Simulation summary

| compound | symmetry | functional | remark | total-energy difference E − E_Fd-3m [meV per atom] |
|---|---|---|---|---|
| 1T-HfS<sub>2</sub> | - | HSEsol | doubtful: it includes the strain energy of another functional's geometry | -8.78 |
| beta-quartz SiO<sub>2</sub> | - | r2SCAN meta-GGA | - | -11.62 |
| In<sub>3</sub>S<sub>4</sub> | #215 | LDA (VWN) | doubtful: it includes the strain energy of another functional's geometry | 90.85 |